DFT results

Within r2SCAN meta-GGA, CuCoF6 (R-3, rhombohedral) is found to have a max. atomic moment of 1.11 μ_B, a spontaneous magnetization of 0.28 T and a lowest energy among non-FM spin configurations, referenced to FM of 72 meV per magnetic atom.

Na2WTcO6 (P21/c, monoclinic) was studied in r2SCAN+U, where its max. atomic moment equals 1.13 μ_B, its spontaneous magnetization equals 0.00 T, its magnitude of the spin polarization at the Fermi level equals 0.0 % and its lowest energy among non-FM spin configurations, referenced to FM equals -254 meV per magnetic atom.

Within GGA-PBE, Ca2CrVO6 (P21/c, monoclinic) is found to have a max. atomic moment of 1.96 μ_B, a spontaneous magnetization of 0.00 T and a lowest energy among non-FM spin configurations, referenced to FM of -101 meV per magnetic atom.

Within r2SCAN meta-GGA, MnNiCuAl (F-43m, cubic) is found to have a max. atomic moment of 3.67 μ_B, a spontaneous magnetization of 0.96 T, a magnitude of the spin polarization at the Fermi level of 22 % and a lowest energy among non-FM spin configurations, referenced to FM of 68 meV per magnetic atom.

KMo2F7 (P2/m) was studied in GGA-PBE, where its max. atomic moment equals 0.81 μ_B, its spontaneous magnetization equals 0.00 T and its lowest energy among non-FM spin configurations, referenced to FM equals -102 meV per magnetic atom.

Within GGA-PBE, KNiCrF6 (F-43m, cubic) is found to have a max. atomic moment of 2.43 μ_B, a spontaneous magnetization of 0.47 T and a lowest energy among non-FM spin configurations, referenced to FM of 20 meV per magnetic atom.

FeCoAs (P-62m, hexagonal) was studied in r2SCAN meta-GGA, where its max. atomic moment equals 2.81 μ_B, its spontaneous magnetization equals 0.00 T, its magnitude of the spin polarization at the Fermi level equals 0.0 % and its lowest energy among non-FM spin configurations, referenced to FM equals -7.1 meV per magnetic atom.

FeS2O7 (C2, monoclinic) was studied in r2SCAN+U, where its max. atomic moment equals 3.49 μ_B, its spontaneous magnetization equals 0.00 T and its lowest energy among non-FM spin configurations, referenced to FM equals -3 meV per magnetic atom.

Within r2SCAN meta-GGA, SrCrTeO6 (P312, trigonal) (remark: the magnetic order is undecided) is found to have a max. atomic moment of 1.65 μ_B, a spontaneous magnetization of 0.19 T and a lowest energy among non-FM spin configurations, referenced to FM of 0.0 meV per magnetic atom.

PrMnCo4 (P-6m2, hexagonal) was studied in r2SCAN meta-GGA (remark: 4f moments left out), where its max. atomic moment equals 3.33 μ_B, its spontaneous magnetization equals 1.23 T, its magnitude of the spin polarization at the Fermi level equals 47 % and its lowest energy among non-FM spin configurations, referenced to FM equals 77 meV per magnetic atom.

EuMoN2 (P63/mmc) was studied in GGA-PBE, where its max. atomic moment equals 6.49 μ_B, its spontaneous magnetization equals 1.66 T, its magnitude of the spin polarization at the Fermi level equals 68 % and its lowest energy among non-FM spin configurations, referenced to FM equals 1 meV per magnetic atom.

Ba3VO5 (I4/mcm, tetragonal) was studied in GGA-PBE, where its max. atomic moment equals 0.65 μ_B, its spontaneous magnetization equals 0.07 T, its magnitude of the spin polarization at the Fermi level equals 100 % and its lowest energy among non-FM spin configurations, referenced to FM equals 5 meV per magnetic atom.

Within r2SCAN+U, MnTi3O6 (P1, triclinic) is found to have a max. atomic moment of 4.09 μ_B, a spontaneous magnetization of 0.32 T and a lowest energy among non-FM spin configurations, referenced to FM of -32 meV per magnetic atom.

Within r2SCAN+rVV10, Co2O(SO4) (I41/amd, tetragonal) is found to have a max. atomic moment of 2.53 μ_B.

LiFe2VO6 (R3, rhombohedral) was studied in r2SCAN+U, where its max. atomic moment equals 3.91 μ_B, its spontaneous magnetization equals 0.00 T and its lowest energy among non-FM spin configurations, referenced to FM equals -173 meV per magnetic atom.

Within r2SCAN+rVV10, NiBi (Ibam) (remark: the magnetic order is undecided) is found to have a max. atomic moment of 0.42 μ_B, a spontaneous magnetization of 0.00 T, a magnitude of the spin polarization at the Fermi level of 0.0 % and a lowest energy among non-FM spin configurations, referenced to FM of -3 meV per magnetic atom.